First-principles data

crystal & method & remark & thermochemical threshold at 0 K [eV] \\
\hline
H atom loss on electron ionization of gaseous SiH(CF$_{3}$) leaving a rearranged Si(CF$_{3}$)⁺ cation and 2 free electrons & CCSD(T)//ωB97X-D3(BJ) & not checked against measurements & 9.85 \\